| Formula | Symmetry | Theory | Result |
|---|---|---|---|
| Y3PS6 | Cmc21 | DFT (r2SCAN) | elastic constant (C11) 119 GPa; elastic constant (C12) 35.0 GPa; elastic constant (C13) 27.6 GPa; elastic constant (C22) 102 GPa; elastic constant (C23) 23.2 GPa; elastic constant (C33) 92.5 GPa |
| tetragonal VMnNi6 | P4/mmm, no. 123 | DFT (r2SCAN) | elastic constant (C11) 294 GPa; elastic constant (C12) 166 GPa; elastic constant (C13) 165 GPa; elastic constant (C33) 296 GPa; elastic constant (C44) 141 GPa; elastic constant (C66) 145 GPa |
| monoclinic YCuSe2 | C2/m, no. 12 | DFT (r2SCAN) | elastic constant (C11) 103 GPa; elastic constant (C12) 43.9 GPa; elastic constant (C13) 38.3 GPa; elastic constant (C22) 121 GPa; elastic constant (C23) 22.2 GPa; elastic constant (C33) 81.8 GPa |
| MgNi6As4 | P-6m2 | DFT (r2SCAN) | elastic constant (C11) 216 GPa; elastic constant (C12) 134 GPa; elastic constant (C13) 114 GPa; elastic constant (C33) 212 GPa; elastic constant (C44) 29.2 GPa |
| monoclinic KInP2S7 | C2, no. 5 | DFT (r2SCAN) | elastic constant (C44) 4.3 GPa; elastic constant (C55) 2.5 GPa; elastic constant (C66) 15.2 GPa; elastic constant (C15) 3.7 GPa; elastic constant (C25) -0.9 GPa; elastic constant (C35) 1.4 GPa |
| triclinic lithium vanadium fluorophosphate (LiV(PO4)F) | P-1, no. 2 | r2SCAN+U | elastic constant (C24) 15.6 GPa; elastic constant (C25) 9.6 GPa; elastic constant (C26) -13.9 GPa; elastic constant (C34) -2.6 GPa; elastic constant (C35) -5.7 GPa; elastic constant (C36) 0.3 GPa |
| trigonal MnTi2Te6 | P-3m1, no. 164 | r2SCAN+rVV10 | elastic constant (C11) 78.0 GPa; elastic constant (C12) 18.0 GPa; elastic constant (C13) 19.4 GPa; elastic constant (C33) 28.8 GPa; elastic constant (C44) 10.7 GPa; elastic constant (C14) -5.2 GPa |
| monoclinic TlCuAsO4 | C2/c, no. 15 | DFT (r2SCAN) | elastic constant (C44) 7.9 GPa; elastic constant (C55) 18.5 GPa; elastic constant (C66) 24.2 GPa; elastic constant (C15) 6.6 GPa; elastic constant (C25) -3.9 GPa; elastic constant (C35) -2.9 GPa |
| rhombohedral LaTa2Fe9 | R-3m, no. 166 | DFT (r2SCAN) | elastic constant (C11) 258 GPa; elastic constant (C12) 100 GPa; elastic constant (C13) 86.8 GPa; elastic constant (C33) 273 GPa; elastic constant (C44) 80.6 GPa; elastic constant (C14) 9.8 GPa |
| orthorhombic SrPtAgAl5 | Imm2, no. 44 | DFT (r2SCAN) | elastic constant (C11) 151 GPa; elastic constant (C12) 56.1 GPa; elastic constant (C13) 39.0 GPa; elastic constant (C22) 157 GPa; elastic constant (C23) 55.0 GPa; elastic constant (C33) 159 GPa |
| orthorhombic LaBiTe | Pnma, no. 62 | r2SCAN+rVV10 | elastic constant (C11) 93.3 GPa; elastic constant (C12) 45.1 GPa; elastic constant (C13) 33.6 GPa; elastic constant (C22) 97.9 GPa; elastic constant (C23) 33.4 GPa; elastic constant (C33) 86.1 GPa |
| monoclinic Nb3Mn8In | Cm, no. 8 | DFT (r2SCAN) | elastic constant (C11) 204 GPa; elastic constant (C12) 18.9 GPa; elastic constant (C13) 45.2 GPa; elastic constant (C22) 196 GPa; elastic constant (C23) 21.2 GPa; elastic constant (C33) 223 GPa |
| MgAl2Te2Se2 | P1 | r2SCAN+rVV10 | elastic constant (C24) -7.0 GPa; elastic constant (C25) 2.1 GPa; elastic constant (C26) 1.4 GPa; elastic constant (C34) -5.9 GPa; elastic constant (C35) 0.0 GPa; elastic constant (C36) -0.3 GPa |
| NdNi2In | Pmma | DFT (r2SCAN) | elastic constant (C44) 45.4 GPa; elastic constant (C55) 11.6 GPa; elastic constant (C66) 74.2 GPa |
| CaY2In2 | P4/mbm | DFT (r2SCAN) | elastic constant (C11) 90.6 GPa; elastic constant (C12) 25.3 GPa; elastic constant (C13) 44.8 GPa; elastic constant (C33) 59.0 GPa; elastic constant (C44) 42.5 GPa; elastic constant (C66) 43.6 GPa |
| hexagonal Ti3Rh2Zn3 | P-62m, no. 189 | DFT (r2SCAN) | elastic constant (C11) 212 GPa; elastic constant (C12) 113 GPa; elastic constant (C13) 103 GPa; elastic constant (C33) 206 GPa; elastic constant (C44) 61.1 GPa |
| Ag2GeS3 | Cc | DFT (r2SCAN) | elastic constant (C44) 13.8 GPa; elastic constant (C55) 12.0 GPa; elastic constant (C66) 11.7 GPa; elastic constant (C15) 7.7 GPa; elastic constant (C25) -7.6 GPa; elastic constant (C35) -1.2 GPa |
| tetragonal Sr2Au3ZnAl4 | P-4m2, no. 115 | DFT (r2SCAN) | elastic constant (C11) 129 GPa; elastic constant (C12) 37.2 GPa; elastic constant (C13) 63.9 GPa; elastic constant (C33) 117 GPa; elastic constant (C44) 29.2 GPa; elastic constant (C66) 26.0 GPa |
| monoclinic La4RhIrAu2 | P2/m, no. 10 | DFT (r2SCAN) | elastic constant (C44) 32.1 GPa; elastic constant (C55) 31.6 GPa; elastic constant (C66) 25.2 GPa; elastic constant (C15) -10.6 GPa; elastic constant (C25) 10.5 GPa; elastic constant (C35) 0.3 GPa |
| orthorhombic PbS3O10 | Pbcn, no. 60 | DFT (r2SCAN) | elastic constant (C44) 15.9 GPa; elastic constant (C55) 12.9 GPa; elastic constant (C66) 13.6 GPa |
| Ti2NbSn | Cmcm | DFT (r2SCAN) | elastic constant (C44) 52.4 GPa; elastic constant (C55) 46.9 GPa; elastic constant (C66) 66.7 GPa |
| trigonal CuScSe2 | P3m1, no. 156 | DFT (r2SCAN) | elastic constant (C11) 130 GPa; elastic constant (C12) 53.8 GPa; elastic constant (C13) 48.6 GPa; elastic constant (C33) 125 GPa; elastic constant (C44) 25.5 GPa; elastic constant (C14) 6.2 GPa |
| tetragonal BaGeAs2 | I-42d, no. 122 | r2SCAN+rVV10 | elastic constant (C11) 98.8 GPa; elastic constant (C12) 47.5 GPa; elastic constant (C13) 27.4 GPa; elastic constant (C33) 49.2 GPa; elastic constant (C44) 18.3 GPa; elastic constant (C66) 26.2 GPa |
| beta-Sr2GeN2 | - | DFT (r2SCAN) | elastic constant (C11) 114 GPa; elastic constant (C12) 42.4 GPa; elastic constant (C13) 31.2 GPa; elastic constant (C22) 141 GPa; elastic constant (C23) 41.7 GPa; elastic constant (C33) 123 GPa |